Calculated properties

ZrWTe8 (zirconium tungsten telluride) [P422], +0.8% uniaxial strain along [110]
functional: GGA-PBEsol
lattice constant a: 6.499 Å
lattice constant c: 6.867 Å
density: 7.421 g/cm³
mean distance to the nearest neighbour: 2.841 Å
shortest distance from W to its first shell of neighbours: 2.829 Å
longest distance from W to its first shell of neighbours: 2.831 Å